First-principles data

O interstitial at the coincidence-lattice interface between NiAl(110) and Ru(0001), area per solute 0.93 nm², surface cell ratio 8:15, relative rotation 30°, residual Ru strain -0.2% / -2.2% by RPBE (remark: not checked against measurements; an idealized interface, with no sites tried inside the Ru) -> segregation energy from an interstitial site in bulk NiAl (negative if bound) (most stable site) -0.64 eV
interstitial F at the coincidence interface of NiAl(110) with bcc Ta(110), area per solute 0.70 nm², surface cell ratio 2:3, relative rotation 0°, residual Ta strain 0.1% / 0.1% by RPBE (remark: not checked against measurements; an idealized interface, with no sites tried inside the Ta) -> segregation energy from an interstitial site in bulk NiAl (negative if bound) (most stable site) -2.12 eV
interstitial F at the Σ9 (221)[1-10] STGB in NiAl (CsCl type), one impurity atom per 0.74 nm² by DFT-r2SCAN (remark: not checked against measurements) -> segregation energy from an interstitial site in bulk NiAl (negative if bound) (most stable site) -2.27 eV
F in an interstitial site at the commensurate NiAl(110)/3C-SiC(111) interface with Si termination on the SiC side, area per solute 1.16 nm², supercell with 10:14 surface cells, rotation angle 10.9°, in-plane strains in SiC of 1.4% and -0.6% by DFT-r2SCAN (remark: not checked against measurements; an idealized interface, with no sites tried inside the SiC) -> segregation energy from an interstitial site in bulk NiAl (negative if bound) (most stable site) -2.90 eV
NiAl(110) / SiO2(0001) α-quartz (O-terminated) coincidence interface containing interstitial B, area per solute 1.74 nm², supercell with 15:8 surface cells, rotation angle 30°, in-plane strains in SiO2 of 2.9% and 0.8% by DFT-PBEsol (remark: not checked against measurements; an idealized interface, with no sites tried inside the SiO2; the partner has distorted) -> segregation energy from an interstitial site in bulk NiAl (negative if bound) (most stable site) -2.94 eV